{"formula": "dissociation of [Ba(H3SiO4)(H2O)8]⁺ into [Ba(H2SiO4)(H2O)8] and H⁺ in aqueous solution", "case": "ligand, in any protonation state: silicate", "xc": "ωB97M-V/SMD//B3LYP-D4 with 12 explicit outer waters", "remark": "this method missed its lab check; the method's mean absolute error on like measurements is 1.6 log units", "pKa value at 25 °C": 8.9, "standard Gibbs energy of reaction (ΔrG°) at 25 °C [kJ mol⁻¹]": 51.0}
{"formula": "formation of [Zr(H3SiO4)(OH)2(H2O)3]⁺(aq) from [Zr(H3SiO4)(OH)(H2O)6]²⁺(aq) with release of H⁺ and 2 H2O into solution", "case": "ligand, in any protonation state: silicate", "xc": "PBE0-D3(BJ)/SMD//B3LYP-D4 with 12 explicit outer waters", "remark": "the same calculation in ωB97M-V/SMD missed its lab check; the method's mean absolute error on like measurements is 2.2 log units", "pKa value at 25 °C": -1.3}
{"formula": "the aqueous equilibrium [Ca(C4H5O6)(H2O)7]⁺ ⇌ [Ca(C4H4O6)(H2O)5] + 2 H2O + H⁺", "case": "ligand, in any protonation state: L-tartrate", "xc": "PBE0-D3(BJ)/SMD//B3LYP-D4 with no outer waters and a literature proton hydration energy", "remark": "the same calculation in ωB97M-V/SMD missed its lab check; the method's mean absolute error on like measurements is 4.1 log units", "pKa value at 25 °C": 1.0}
{"formula": "dissociation of [Sn(C5H7O2)(H2O)2]⁺ into [Sn(C5H7O2)(OH)(H2O)] and H⁺ in aqueous solution", "case": "ligand, in any protonation state: acetylacetonate", "xc": "ωB97M-V/C-PCM//B3LYP-D4 with no outer waters and a literature proton hydration energy", "remark": "the same calculation in ωB97M-V/SMD missed its lab check", "pKa value at 25 °C": 0.8}
{"formula": "the aqueous equilibrium [Zr(HPO4)(H2PO4)(OH)(H2O)4] ⇌ [Zr(HPO4)2(OH)(H2O)2]⁻ + 2 H2O + H⁺", "case": "ligand, in any protonation state: phosphate", "xc": "ωB97M-V/C-PCM//B3LYP-D4 with no outer waters and a literature proton hydration energy", "remark": "the same calculation in ωB97M-V/SMD missed its lab check", "pKa value at 25 °C": -3.6}
{"formula": "dissociation of [Pb(C2H7O7P2)(H2O)4]⁺ into [Pb(C2H6O7P2)(H2O)3], H2O and H⁺ in water", "case": "ligand, in any protonation state: 1-hydroxyethane-1,1-diphosphonate", "xc": "PBE0-D3(BJ)/SMD//B3LYP-D4 with 12 explicit outer waters", "remark": "the same calculation in ωB97M-V/SMD missed its lab check; the method's mean absolute error on like measurements is 2.2 log units", "pKa value at 25 °C": -1.1}
{"formula": "formation of the [TaOF2(OH)2(H2O)]⁻ anion by H⁺ release from aqueous [TaF2(OH)3(H2O)]", "xc": "ωB97M-V/SMD//B3LYP-D4 with 12 explicit outer waters plus a DLPNO-CCSD(T) correction found without them", "remark": "the same calculation in ωB97M-V/SMD missed its lab check; the method's mean absolute error on like measurements is 1.9 log units", "pKa value at 25 °C": 0.0}
{"formula": "dissociation of [Sr(C6H5O2)(H2O)7]⁺ into [Sr(C6H4O2)(H2O)6], H2O and H⁺ in water", "case": "ligand, in any protonation state: catecholate", "xc": "r2SCAN-D4/SMD//B3LYP-D4 with no outer waters and a literature proton hydration energy", "remark": "the same calculation in ωB97M-V/SMD missed its lab check; the method's mean absolute error on like measurements is 4.0 log units", "pKa value at 25 °C": 10.7}